Computed values

## cubic BaO(100)/B1 MgO(100) junction
r2SCAN+rVV10 results
work of separation: 0.470 J/m^2
shortest nearest-neighbour distance across the interface: 2.14 Å
interface dipole: -1.02 eV

## cubic CdTe(100)/rhombohedral CuAlO2(11-20) junction, lattice match 2
r2SCAN+rVV10 results
work of separation: 0.691 J/m^2
shortest nearest-neighbour distance across the interface: 2.25 Å
interface dipole: 0.0344 eV